First-principles data

With r2SCAN+rVV10, we obtain for CuCoS2 in R3m an elastic shear modulus of 58 GPa and an E of 152 GPa. With G0W0 with the Bethe-Salpeter equation (from r2SCAN), we obtain for SrCd2Cl6 in Pbcn, no. 60 a computed G0W0+BSE optical gap of 5.25 eV, a G0W0-BSE energy of the first direct exciton of 5.25 eV and a computed exciton binding energy included in the optical gap of 0.48 eV. With r²SCAN, we obtain for a CaFe2I8(0001) slab in P-3m1, no. 164 an ionization potential of 6.5 eV. Calculations on Ca3Mn2O7 in Cmc21 with r2SCAN+U yield an elastic shear modulus of 87 GPa and an E of 222 GPa. With an estimate of Ce³⁺'s light (r2SCAN+U ΔSCF and a learned potential's force constants, scaled to measurement), we obtain for β-calcium pentafluoroaluminate an estimated photon energy of 5d → 4f emission from trivalent cerium of 4.23 eV. Calculations on α-zinc metaphosphate with an optimally tuned hybrid (PBE-based, with a spin-orbit correction) yield a min. direct gap minus E_g (optimally tuned hybrid DFT) of 0.04 eV. Calculations on a ScZr2Ga2(111) slab in P4/mbm, no. 127 with r²SCAN yield an electron work function of 4.0 eV. Calculations on an Al12Pb(110) slab in I4/mmm, no. 139 with r²SCAN yield a r²SCAN adsorption energy of O of -1.877 eV.